{"compound": "diamond-cubic germanium", "system": "Sn at a substitutional site (SnGe), Δμ_i = 0 for all elements, relative to the elemental phases", "method": "rev-vdW-DF2 with HSE06 band edges", "remark": "an unsure finite-size correction; not checked against measurements", "E_form (E_F at midgap) [eV]": 0.43, "most stable charge state with the Fermi level at midgap [e]": 0.00}